Relaxed structures from a DFT study of an O vacancy near the interface of Al2O3 on In0.5Ga0.5As(110)

They can include metastable forms and reference structures, such as a clean host or a free molecule. Learned potentials proposed many of the starting structures, and made any amorphous part.

A reaction's end (Al60As54Ga30H6In24O89), relaxed in r2SCAN:
263
Lattice="11.849 0 0 0 12.4576 0 0.4713 -0.3127 30.4117" pbc="T T T"
As 1.677 4.142 0.125
As 1.646 8.247 0.171
As 7.364 8.273 0.189
As 1.653 -0.002 0.293
As 7.816 4.149 0.427
Ga 3.117 6.21 0.475
Ga 9.072 1.908 0.655
Ga 8.897 6.461 0.668
Ga 8.944 10.033 0.741
Ga 2.794 2.115 0.843
Ga 2.754 10.314 0.794
As 7.733 12.286 0.803
H 8.547 12.301 2.081
In 0.251 4.142 2.342
In 0.298 8.232 2.428
In 6.135 4.181 2.506
As 10.459 6.21 2.549
In 6.074 8.228 2.479
In 0.195 12.373 2.486
As 10.509 2.045 2.621
As 4.477 2.132 2.618
As 4.452 6.18 2.576
As 4.421 10.275 2.594
As 10.471 10.256 2.642
In 5.864 12.412 2.709
As 1.757 -0.043 4.617
Ga 9.036 2.036 4.65
As 1.72 4.134 4.568
As 7.696 4.122 4.618
Ga 9.07 6.201 4.634
As 1.766 8.235 4.613
As 7.668 8.257 4.585
As 7.638 -0.04 4.672
Ga 3.092 2.071 4.693
Ga 3.152 6.171 4.658
Ga 3.097 10.323 4.683
Ga 9.029 10.33 4.667
In 0.161 -0.032 6.696
As 10.402 2.034 6.719
In 0.152 4.113 6.672
In 6.102 4.113 6.718
As 4.495 6.179 6.725
As 10.406 6.189 6.718
In 0.149 8.265 6.676
In 6.097 8.253 6.694
As 4.503 10.338 6.709
As 10.405 10.35 6.72
In 6.085 -0.028 6.785
As 4.481 2.048 6.751
As 1.757 -0.033 8.777
As 7.693 -0.027 8.848
Ga 9.061 2.045 8.815
Ga 3.113 2.054 8.827
As 1.741 4.12 8.773
As 7.692 4.112 8.809
Ga 3.111 6.194 8.772
Ga 9.058 6.19 8.808
As 1.746 8.273 8.759
As 7.701 8.267 8.777
Ga 3.121 10.345 8.755
Ga 9.055 10.353 8.801
As 4.502 6.185 10.813
As 4.526 10.345 10.777
In 0.168 -0.028 10.866
In 6.086 -0.012 10.928
As 4.481 2.049 10.911
As 10.416 2.054 10.896
In 0.185 4.113 10.89
In 6.101 4.112 10.9
As 10.429 6.189 10.887
In 0.167 8.283 10.859
In 6.1 8.255 10.854
As 10.402 10.355 10.874
Ga 3.209 10.35 12.843
As 1.804 -0.064 12.921
Ga 3.165 6.196 12.874
As 1.812 8.28 12.9
Ga 8.967 10.371 12.907
As 7.656 0.02 13.023
Ga 3.16 2.026 13.026
Ga 9.037 2.064 12.976
As 1.813 4.115 12.96
As 7.66 4.142 13.019
Ga 9.061 6.2 12.966
As 7.669 8.25 12.954
In 11.887 -0.103 14.848
As 4.683 10.447 14.813
As 10.302 10.305 14.948
As 10.487 2.059 14.996
In 12.066 4.117 15.033
As 4.435 6.212 14.983
As 10.488 6.212 15.015
In 12.028 8.377 14.95
In 6.032 4.111 15.119
In 6.081 8.258 15.055
As 4.496 2.017 15.169
In 6.324 0.032 15.323
Ga 2.653 6.494 16.674
Ga 3.198 10.476 16.707
As 1.648 -0.04 16.894
Ga 2.818 2.083 17.02
As 7.929 3.821 16.985
Ga 8.995 6.011 16.976
As 1.583 8.644 17.107
As 7.654 8.102 17.187
Ga 9.154 10.307 17.163
Ga 9.641 1.759 17.338
As 1.505 4.316 17.317
As 7.865 -0.003 17.479
H 4.18 10.686 17.939
H 11.228 7.951 18.013
H 10.683 7.468 18.218
H 7.16 4.014 18.28
O 3.584 6.613 18.33
O 10.857 2.819 18.473
O 3.38 1.441 18.907
O 9.918 5.484 18.904
O 10.473 0.492 19.024
O 4.941 4.045 19.147
Al 11.328 4.438 19.131
Al 10.901 11.309 19.099
Al 2.073 0.126 19.266
Al 3.741 5.254 19.407
O 5.11 8.998 19.548
Al 3.815 7.817 19.587
Al 6.995 8.407 19.608
Al 9.695 9.075 19.675
O 7.998 9.845 19.658
O 0.715 11.144 19.661
O 8.726 7.643 19.935
Al 11.171 1.806 19.98
Al 3.992 2.663 20.007
O 6.225 11.545 20.053
O 2.729 4.053 20.247
O 3.132 11.243 20.21
O 1.094 1.324 20.289
Al 8.95 5.999 20.278
O 2.246 8.329 20.35
Al 4.801 10.595 20.28
O 5.91 2.279 20.416
Al 6.203 3.995 20.401
O 0.664 5.677 20.412
O 4.452 6.47 20.548
Al 1.808 10.075 20.48
O 7.293 5.374 20.552
O 11.265 8.541 20.624
O 10.017 10.716 20.7
Al 8.047 11.175 20.736
Al 6.28 0.653 20.751
O 10.944 3.579 20.771
Al 0.746 7.371 20.904
O 8.012 0.497 21.102
O 6.626 7.926 21.377
Al 1.611 4.58 21.508
Al 5.883 6.295 21.613
O 10.641 1.162 21.689
O 3.524 2.129 21.694
Al 1.84 1.753 21.816
O 5.394 4.468 21.924
O 9.785 5.898 21.892
Al 11.132 9.937 21.933
O 5.212 0.396 22.076
O 1.142 9.959 22.12
O 4.927 10.173 22.07
Al 8.98 1.374 22.227
Al 10.182 4.168 22.261
O 7.718 10.455 22.369
O 1.112 3.163 22.547
Al 6.399 9.241 22.526
O 8.715 3.109 22.607
O 2.572 5.416 22.725
O 0.521 7.06 22.708
O 1.39 0.467 22.976
Al 4.799 1.955 23.009
Al 10.581 7.128 23.008
Al 11.442 0.396 23.06
O 10.377 8.859 23.142
O 5.161 6.562 23.19
Al 4.723 11.582 23.222
Al 4.273 5.003 23.344
O 10.981 11.217 23.263
O 8.9 0.408 23.711
O 11.101 4.362 23.741
Al 1.927 9.652 23.682
O 2.849 8.165 23.808
O 6.422 1.94 23.899
Al 1.919 6.605 23.919
Al 7.92 11.35 23.927
Al 7.57 3.272 24.113
O 4.244 3.398 24.066
O 3.178 10.87 24.124
O 4.064 0.711 24.167
O 6.085 8.726 24.164
O 6.223 11.655 24.179
Al 0.437 2.966 24.324
O 11.15 1.526 24.377
Al 4.482 7.635 24.401
Al 2.321 0.543 24.5
O 6.923 4.74 24.646
O 10.096 6.705 24.636
Al 10.677 10.011 24.569
O 3.545 6.016 24.914
O 0.66 9.665 24.883
O 8.822 10.234 24.938
O 2.034 2.213 24.981
Al 9.468 1.242 25.234
Al 5.966 0.626 25.28
Al 11.201 5.318 25.278
O 8.795 2.888 25.35
O 0.867 6.386 25.397
Al 3.667 2.77 25.6
O 12.062 3.822 25.879
Al 6.518 8.504 25.882
O 2.027 -0.231 26.046
O 7.69 0.438 25.965
Al 3.301 10.999 25.962
O 7.491 7.007 26.066
O 4.785 8.168 26.12
Al 9.241 7.024 26.166
O 5.001 1.79 26.347
Al 6.827 5.299 26.276
O 10.74 10.311 26.341
O 4.906 11.458 26.302
Al 3.746 5.597 26.642
Al 0.621 9.938 26.747
O 2.964 3.973 26.754
O 10.159 5.634 26.77
O 2.489 9.687 26.811
Al 8.954 10.089 26.772
O 10.057 1.388 26.884
O 7.104 9.81 26.913
O 5.344 5.42 27.056
Al 1.151 6.81 27.145
Al 8.957 3.034 27.152
Al 1.296 3.656 27.28
O 9.422 8.366 27.29
O 2.869 6.948 27.438
O 7.705 4.297 27.479
Al 3.704 8.552 27.52
O 12.118 8.272 27.574
Al 7.899 0.324 27.732
Al 5.731 10.724 27.69
Al 1.737 0.298 27.829
O 0.921 1.955 27.825
O 0.71 5.266 27.956
O 0.468 11.439 27.954
O 9.054 11.447 27.978
Al 4.945 1.206 28.093
O 3.376 0.551 28.233
Al 11.062 1.835 28.239
O 6.259 -0.136 28.303
O 8.012 1.978 28.273
O 10.38 3.487 28.311
Al 10.824 5.194 28.357
O 4.705 9.576 28.479
Al 10.64 8.247 28.623
Al 10.701 11.467 28.791
Al 6.932 3.314 28.86
O 5.409 2.564 29.045
O 10.495 6.599 29.353
O 10.683 0.693 29.506
O 10.574 9.802 29.497
H 4.666 5.906 29.745

A reaction's end (Al60As54Ga30H6In24O89), relaxed in r2SCAN:
263
Lattice="11.849 0 0 0 12.4576 0 0.4713 -0.3127 30.4117" pbc="T T T"
As 1.655 4.145 0.121
As 7.343 8.273 0.148
As 1.618 8.257 0.165
As 1.635 0.011 0.294
As 7.809 4.163 0.429
Ga 3.083 6.218 0.472
Ga 9.057 1.911 0.636
Ga 8.883 6.47 0.643
Ga 8.92 10.036 0.701
Ga 2.768 2.123 0.844
Ga 2.733 10.323 0.777
As 7.716 12.293 0.784
H 8.524 12.305 2.065
In 0.21 4.157 2.323
In 0.262 8.248 2.411
In 6.042 8.239 2.433
In 6.102 4.2 2.479
As 10.427 6.228 2.536
In 0.154 12.384 2.465
As 4.45 2.15 2.607
As 10.476 2.058 2.608
As 4.418 6.195 2.564
As 4.393 10.286 2.576
As 10.432 10.268 2.609
In 5.829 12.427 2.667
As 1.675 4.155 4.546
As 1.714 -0.025 4.592
As 7.588 -0.021 4.637
Ga 8.985 2.055 4.618
As 7.65 4.144 4.595
Ga 3.105 6.19 4.637
Ga 9.022 6.222 4.606
As 1.725 8.255 4.593
As 7.617 8.275 4.551
Ga 8.976 10.348 4.617
Ga 3.043 2.091 4.664
Ga 3.054 10.343 4.656
In 11.94 4.14 6.636
In 6.033 8.275 6.65
In 11.94 8.289 6.64
In 0.103 -0.008 6.658
In 6.019 -0.001 6.736
As 4.419 2.075 6.723
As 10.346 2.058 6.684
In 6.041 4.139 6.678
As 4.434 6.202 6.707
As 10.348 6.215 6.691
As 4.444 10.361 6.687
As 10.35 10.374 6.659
As 1.688 -0.003 8.745
As 1.664 4.152 8.744
Ga 3.036 6.224 8.745
As 1.676 8.303 8.728
As 7.626 8.296 8.736
Ga 3.05 10.373 8.726
Ga 8.979 10.382 8.71
As 7.621 0.004 8.796
Ga 3.036 2.087 8.786
Ga 8.989 2.074 8.762
As 7.624 4.144 8.769
Ga 8.985 6.223 8.766
In 11.941 0.005 10.826
As 10.337 2.084 10.84
In 6.01 4.154 10.841
As 4.409 6.223 10.795
As 10.343 6.227 10.85
In 6.012 8.285 10.805
In 11.938 8.314 10.82
As 4.443 10.378 10.754
As 10.327 10.388 10.76
In 5.992 0.027 10.858
As 4.395 2.091 10.864
In 11.945 4.152 10.854
Ga 8.859 10.409 12.735
Ga 3.125 10.387 12.822
As 1.726 -0.017 12.886
Ga 8.932 2.092 12.889
As 1.725 4.17 12.923
Ga 8.96 6.235 12.915
Ga 3.071 6.258 12.863
As 1.709 8.336 12.879
As 7.566 8.284 12.912
As 7.541 0.049 12.957
Ga 3.061 2.08 12.966
As 7.562 4.175 12.958
As 10.217 10.371 14.718
In 11.816 -0.048 14.819
As 4.54 10.449 14.836
As 10.403 2.111 14.88
As 10.414 6.242 14.948
In 11.912 8.406 14.93
In 5.923 4.167 15.042
In 12.002 4.154 15.008
As 4.32 6.256 14.994
In 6.001 8.291 15.044
As 4.369 2.084 15.115
In 6.142 0.095 15.227
Ga 2.544 6.479 16.734
Ga 3.004 10.369 16.714
Ga 8.873 10.584 16.753
As 1.547 -0.067 16.898
As 7.839 4.01 16.895
Ga 2.746 2.035 17.014
Ga 9.005 6.161 16.958
Ga 9.378 1.945 17.11
As 7.653 8.256 17.139
As 1.357 8.55 17.144
As 1.413 4.248 17.33
As 7.66 0.16 17.394
H 10.33 10.906 17.555
H 3.974 10.502 17.958
H 7.098 4.086 18.206
O 10.66 2.626 18.405
O 3.542 6.606 18.359
O 9.939 5.47 18.824
H 10.779 9.383 18.765
O 3.373 1.42 18.874
Al 11.193 4.238 18.971
Al 10.967 11.156 19.136
O 5 4.026 19.154
Al 2.079 0.089 19.266
O 10.367 0.271 19.275
Al 3.799 5.243 19.427
Al 3.871 7.816 19.602
Al 7.082 8.459 19.598
O 5.167 9.008 19.562
O 8.191 9.845 19.666
O 0.81 11.063 19.66
O 8.73 7.569 19.906
Al 11.097 1.67 19.975
Al 4.03 2.621 19.988
Al 9.8 8.938 19.956
O 6.327 11.489 20.083
O 2.809 4.02 20.246
O 1.076 1.277 20.269
Al 9.015 5.935 20.264
Al 4.875 10.587 20.348
O 3.214 11.263 20.265
O 5.946 2.235 20.421
Al 6.244 3.957 20.432
O 2.32 8.35 20.398
O 0.837 5.698 20.547
O 4.546 6.464 20.528
O 7.356 5.322 20.55
Al 1.91 10.09 20.57
O 10.902 3.53 20.668
Al 6.349 0.609 20.775
O 10.13 10.599 20.847
Al 8.198 11.156 20.789
O 11.228 8.31 20.982
Al 0.879 7.34 21.054
O 8.072 0.476 21.152
O 6.701 7.942 21.376
Al 1.738 4.566 21.545
Al 5.964 6.295 21.608
O 3.548 2.07 21.672
O 10.684 1.198 21.774
Al 1.847 1.724 21.786
O 5.468 4.462 21.948
O 9.864 5.865 21.872
O 5.256 0.351 22.081
Al 11.207 9.897 22.106
O 4.987 10.142 22.118
Al 10.261 4.138 22.231
O 1.208 9.934 22.193
Al 9.014 1.382 22.277
O 7.794 10.435 22.413
O 1.152 3.146 22.524
O 8.753 3.119 22.626
Al 6.471 9.223 22.562
O 2.686 5.376 22.793
O 0.643 7.055 22.851
O 1.427 0.458 22.986
Al 4.828 1.92 23
Al 10.677 7.146 22.976
Al 11.48 0.394 23.116
O 5.236 6.577 23.184
O 10.437 8.856 23.327
Al 4.771 11.559 23.259
Al 4.395 4.989 23.394
O 11.056 11.217 23.375
O 11.164 4.32 23.731
O 8.95 0.403 23.75
Al 1.987 9.614 23.767
O 6.467 1.921 23.886
O 2.931 8.143 23.883
Al 2.023 6.563 23.989
Al 7.975 11.346 23.971
Al 7.595 3.273 24.124
O 4.293 3.361 24.06
O 4.109 0.686 24.172
O 6.168 8.716 24.204
O 3.231 10.848 24.166
O 6.275 11.644 24.206
Al 0.489 2.955 24.329
O 11.205 1.518 24.435
Al 4.573 7.622 24.436
Al 2.364 0.533 24.509
O 10.15 6.642 24.599
O 6.868 4.703 24.68
Al 10.735 10.028 24.689
O 2.084 2.206 24.983
O 3.676 5.993 24.964
O 0.724 9.673 24.97
O 8.88 10.273 25.017
Al 6.015 0.629 25.289
Al 9.511 1.253 25.26
Al 11.265 5.303 25.263
O 8.826 2.899 25.364
O 0.953 6.348 25.447
Al 3.711 2.764 25.602
O 12.116 3.811 25.887
Al 6.586 8.494 25.926
O 7.723 0.455 25.989
Al 3.351 11.002 26.002
O 2.083 -0.224 26.07
O 7.549 6.985 26.059
Al 9.306 7 26.13
O 4.857 8.161 26.162
Al 6.862 5.297 26.305
O 4.96 11.446 26.335
O 5.038 1.781 26.353
O 10.794 10.308 26.454
Al 3.821 5.583 26.701
O 3.019 3.964 26.769
O 10.226 5.625 26.765
Al 0.69 9.927 26.82
Al 8.989 10.079 26.833
O 10.087 1.396 26.912
O 2.554 9.688 26.866
O 7.151 9.794 26.971
Al 8.999 3.036 27.171
O 5.412 5.424 27.153
Al 1.211 6.791 27.181
Al 1.344 3.652 27.289
O 9.469 8.336 27.273
O 7.763 4.307 27.49
O 2.931 6.941 27.471
O 12.173 8.252 27.607
Al 3.771 8.544 27.556
Al 5.775 10.721 27.731
Al 7.931 0.337 27.753
O 0.962 1.953 27.839
Al 1.785 0.304 27.854
O 0.759 5.251 27.987
O 0.534 11.438 27.995
O 9.077 11.459 28.008
Al 4.986 1.207 28.105
O 6.297 -0.13 28.333
O 3.423 0.545 28.265
Al 11.104 1.839 28.262
O 8.037 1.992 28.29
O 10.417 3.487 28.335
Al 10.868 5.189 28.359
O 4.755 9.573 28.53
Al 10.675 8.23 28.619
Al 10.74 11.463 28.782
Al 6.952 3.335 28.854
O 5.432 2.582 29.038
O 10.512 6.587 29.358
O 10.711 0.688 29.516
O 10.583 9.792 29.484
H 4.634 5.917 29.746

A reaction's end (Al60As54Ga30H6In24O89), relaxed in r2SCAN:
263
Lattice="11.849 0 0 0 12.4576 0 0.4713 -0.3127 30.4117" pbc="T T T"
As 1.675 4.139 0.126
As 1.646 8.243 0.171
As 7.363 8.269 0.189
As 1.652 12.451 0.293
As 7.817 4.146 0.427
Ga 3.115 6.205 0.476
Ga 9.072 1.906 0.654
Ga 8.897 6.459 0.668
Ga 8.943 10.03 0.741
Ga 2.791 2.111 0.843
Ga 2.755 10.31 0.792
As 7.733 12.284 0.804
H 8.548 12.299 2.082
In 0.25 4.138 2.344
In 0.298 8.229 2.428
In 6.135 4.176 2.505
As 10.46 6.207 2.549
In 6.074 8.223 2.48
In 0.195 12.368 2.485
As 10.509 2.041 2.622
As 4.476 2.127 2.616
As 4.452 6.175 2.576
As 4.422 10.27 2.593
As 10.47 10.252 2.642
In 5.864 12.408 2.71
As 1.72 4.128 4.57
As 7.696 4.116 4.617
Ga 9.071 6.194 4.635
As 1.766 8.228 4.612
As 7.667 8.25 4.587
As 1.758 12.408 4.614
As 7.638 -0.047 4.673
Ga 9.036 2.03 4.65
Ga 3.092 2.065 4.692
Ga 3.152 6.165 4.659
Ga 3.097 10.316 4.682
Ga 9.029 10.323 4.668
In 0.16 -0.04 6.691
As 10.402 2.026 6.72
In 0.152 4.105 6.674
In 6.103 4.106 6.716
As 4.495 6.171 6.726
As 10.406 6.181 6.719
In 6.097 8.244 6.696
In 0.15 8.257 6.676
As 4.503 10.329 6.709
As 10.405 10.341 6.722
In 6.084 -0.036 6.786
As 4.482 2.041 6.75
As 1.759 -0.043 8.769
As 7.691 -0.038 8.849
Ga 3.112 2.044 8.825
Ga 9.058 2.034 8.816
As 1.739 4.11 8.776
As 7.693 4.104 8.807
Ga 3.111 6.184 8.775
Ga 9.061 6.181 8.811
As 1.746 8.263 8.759
As 7.701 8.256 8.779
Ga 3.123 10.333 8.756
Ga 9.055 10.342 8.804
As 4.499 6.176 10.819
As 4.527 10.33 10.78
In 6.084 -0.025 10.93
In 12.015 -0.038 10.852
As 4.484 2.04 10.906
As 10.409 2.038 10.899
In 0.177 4.097 10.89
In 6.1 4.105 10.897
As 10.431 6.18 10.89
In 6.104 8.243 10.859
In 0.17 8.272 10.86
As 10.402 10.343 10.878
Ga 3.208 10.327 12.844
As 1.823 -0.072 12.892
Ga 3.151 6.181 12.875
As 1.8 8.267 12.91
Ga 8.971 10.361 12.917
As 7.643 -0.002 13.032
Ga 3.17 2.022 13.023
Ga 9.031 2.042 12.984
As 1.804 4.099 12.96
As 7.668 4.13 13.008
Ga 9.062 6.186 12.97
As 7.673 8.237 12.961
In 11.921 -0.095 14.819
As 4.651 10.404 14.837
In 11.984 8.371 14.942
As 10.492 2.046 14.999
In 12.066 4.109 15.04
As 4.419 6.18 14.983
As 10.477 6.197 15.027
In 6.058 8.221 15.042
As 10.283 10.318 14.972
In 6.066 4.113 15.116
As 4.536 2.021 15.154
In 6.308 -0.01 15.336
Ga 2.643 6.478 16.68
Ga 3.138 10.37 16.721
As 1.781 0.007 16.828
Ga 2.902 2.132 17.025
As 7.949 3.808 16.994
Ga 9.029 6.002 17.023
As 1.473 8.556 17.138
As 7.577 8.025 17.199
Ga 9.037 10.183 17.192
Ga 9.643 1.727 17.339
As 1.522 4.296 17.32
H 11.369 10.753 17.404
H 11.904 11.332 17.356
As 7.861 -0.043 17.484
H 4.114 10.548 17.958
H 7.162 3.984 18.281
O 3.585 6.625 18.333
O 10.846 2.826 18.469
O 3.402 1.459 18.909
O 9.966 5.54 18.882
O 10.495 0.484 18.994
O 4.956 4.054 19.149
Al 11.341 4.444 19.128
Al 10.898 11.291 19.105
Al 2.082 0.139 19.245
Al 3.756 5.264 19.406
Al 3.816 7.822 19.596
Al 6.976 8.393 19.627
O 5.111 9 19.574
Al 9.667 9.081 19.66
O 7.96 9.837 19.682
O 0.719 11.158 19.671
O 8.709 7.642 19.922
Al 11.171 1.806 19.965
Al 4.005 2.676 20.018
O 6.213 11.558 20.054
O 2.744 4.065 20.248
O 3.138 11.257 20.213
O 1.1 1.336 20.273
Al 8.967 6.007 20.267
O 2.246 8.342 20.348
Al 4.801 10.599 20.297
O 5.911 2.288 20.428
Al 6.217 4.001 20.403
O 0.671 5.675 20.406
Al 1.813 10.091 20.487
O 7.314 5.369 20.552
O 4.464 6.475 20.551
O 11.246 8.531 20.617
O 10.004 10.724 20.7
Al 8.036 11.178 20.74
Al 6.276 0.66 20.757
O 10.933 3.587 20.761
Al 0.739 7.376 20.886
O 8.009 0.501 21.1
O 6.631 7.921 21.399
Al 1.619 4.586 21.505
Al 5.889 6.294 21.625
O 10.64 1.161 21.673
O 3.524 2.136 21.698
Al 1.839 1.756 21.806
O 5.404 4.474 21.927
O 9.793 5.904 21.884
Al 11.122 9.935 21.926
O 5.21 0.4 22.082
O 1.134 9.959 22.119
O 4.927 10.176 22.082
Al 8.982 1.377 22.221
Al 10.181 4.173 22.256
O 7.712 10.464 22.377
O 1.11 3.167 22.536
Al 6.4 9.243 22.537
O 8.717 3.111 22.605
O 2.575 5.418 22.727
O 0.524 7.064 22.698
Al 11.441 0.396 23.049
O 1.39 0.47 22.966
Al 4.797 1.958 23.013
Al 10.585 7.132 23.002
O 10.374 8.862 23.142
O 5.16 6.563 23.199
Al 4.72 11.587 23.229
Al 4.273 5.007 23.349
O 10.978 11.22 23.258
O 8.9 0.414 23.707
O 11.101 4.365 23.735
Al 1.922 9.655 23.68
O 2.848 8.169 23.81
O 6.421 1.944 23.901
Al 1.917 6.609 23.916
Al 7.917 11.359 23.933
Al 7.572 3.275 24.11
O 4.245 3.401 24.068
O 3.169 10.877 24.123
O 4.062 0.716 24.171
O 6.081 8.73 24.173
O 6.22 11.661 24.186
Al 0.437 2.97 24.316
O 11.15 1.529 24.366
Al 4.479 7.638 24.407
Al 2.317 0.543 24.495
O 6.927 4.743 24.645
O 10.094 6.706 24.629
Al 10.675 10.016 24.567
O 3.54 6.019 24.917
O 0.657 9.668 24.882
O 8.819 10.239 24.939
O 2.031 2.215 24.974
Al 9.473 1.246 25.229
Al 5.968 0.634 25.282
O 8.797 2.891 25.348
Al 11.199 5.32 25.273
O 0.864 6.389 25.392
Al 3.664 2.769 25.6
O 12.059 3.824 25.873
Al 6.515 8.503 25.889
O 2.022 -0.227 26.044
O 7.691 0.439 25.963
Al 3.294 11.001 25.963
O 7.489 7.008 26.067
O 4.781 8.167 26.128
Al 9.24 7.026 26.16
O 5 1.792 26.349
Al 6.827 5.299 26.275
O 10.737 10.314 26.341
O 4.899 11.455 26.305
Al 3.743 5.597 26.644
Al 0.617 9.939 26.747
O 2.961 3.972 26.753
O 10.157 5.635 26.766
O 2.484 9.688 26.812
Al 8.951 10.09 26.771
O 10.06 1.39 26.879
O 7.102 9.811 26.917
Al 8.956 3.034 27.149
O 5.341 5.418 27.053
Al 1.147 6.811 27.141
Al 1.291 3.657 27.274
O 9.421 8.367 27.286
O 2.865 6.948 27.44
O 7.704 4.296 27.478
Al 3.699 8.553 27.524
O 12.115 8.272 27.573
Al 7.896 0.323 27.73
Al 5.725 10.723 27.692
Al 1.734 0.3 27.828
O 0.919 1.957 27.823
O 0.707 5.265 27.952
O 0.465 11.441 27.953
O 9.052 11.448 27.978
Al 4.943 1.207 28.094
O 3.372 0.554 28.233
Al 11.06 1.836 28.238
O 6.256 -0.135 28.301
O 8.012 1.976 28.27
O 10.378 3.488 28.308
Al 10.821 5.195 28.353
O 4.7 9.577 28.485
Al 10.637 8.246 28.62
Al 10.699 11.468 28.791
Al 6.933 3.312 28.86
O 5.409 2.563 29.046
O 10.492 6.598 29.351
O 10.682 0.694 29.505
O 10.571 9.802 29.495
H 4.664 5.9 29.745
